With r²SCAN+rVV10, we obtain for LaRh2Ge2 in I4/mmm a theoretical density of 8.81 g/cm^3, a ΔE vs. competing phases of -47 meV/atom, an E<sub>coh</sub> of 5.77 eV/atom and a density of states at the Fermi level of 0.49 per eV per atom.

Calculations on the (110) surface of ThRu3C in Pm-3m with DFT-r2SCAN yield an electron work function of 3.78 eV.

Calculations on Cl1 Ga1 Te1 in Pnnm, no. 58 with DFT-HSE06 yield a theoretical band gap of 2.92 eV.

Calculations on α-ZrI<sub>2</sub> in P2<sub>1</sub>/m, no. 11 with r²SCAN+rVV10 yield an electron effective mass for density of states calculations of 3.121 m_0, an electron effective mass in the lightest direction of 0.437 m_0, a CB to CB+1 separation ΔE at the CBM k-point of 0.05 eV, a m*<sub>DOS</sub>,h of 1.31 m_0, a m<sub>h</sub>* along the lightest direction of 0.753 m_0 and a highest hole effective mass in any crystal direction of 1.107 m_0.